Simulation summary

According to EAM (force field), CoCu3 [P-6m2] has a lowest zone-center optical phonon frequency (negative if imaginary) of 72.36 cm^-1.

According to DFT-PBEsol, ordered AlAs0.25Sb0.75 [Cmmm] (external pressure of 6 GPa) has a mean atomic volume of 19 A^3/atom.

At the DFT-PBEsol level, Ga4N2PAs [Pm] (ε_biax = +2.4% in the (010) plane) shows a mean atomic volume of 17 A^3/atom.

According to PBE+D3(BJ), SbAsF6 [Pm] (sheared by +5.4% between the [100] and [010] axes) has a mh* (harmonic average over directions) of 2.088 m₀, an E_strained − E_unstrained of 1.021 meV per atom and a τ of 0.449 GPa.

According to optB88-vdW, antiperovskite La3InN [Pm-3m] (-3% biaxial strain in the (001) plane, other dimensions held) (remark: without LO-TO splitting) has a highest optical phonon frequency at Γ of 318 cm^-1.

According to GW (G0W0@PBE), ordered Sc0.25In0.25Al0.5N [Pm] (ε_biax = +0.5% in the (100) plane) has a calculated band gap Eg of 3.2 eV.

At the SevenNet-0 (machine-learned potential) level, Cu2FeGeS4 [I-42m] (+0.8% uniaxial strain along [001]) (remark: not the ground state) shows an E_strained − E_unstrained of 0.146 meV per atom and a uniaxial stress (+ tensile, − compressive) of 0.321 GPa.

At the SevenNet-0 (machine-learned potential) level, Rb2AuCuO2 [C2/m] shows a formation energy from the elements of -0.9 eV/atom.

According to DFT-PBE, CoCrO3 [R32] (remark: doubtful) has an electron effective mass m* of 2.95 m₀.

At the r2SCAN+rVV10 level, SbB3N4 [Imm2] shows an electronic density of states near the Fermi level (within about 0.2 eV) of 0.193 states/eV per atom.

According to rev-vdW-DF2, ordered Hf0.5Zr0.5N [C2] has an electronic density of states near the Fermi level (within about 0.4 eV) of 0.313 states/eV per atom.

According to AM05, K2Na3Ag3Se4 [Cm] has a formation energy from the elements of -0.7 eV/atom.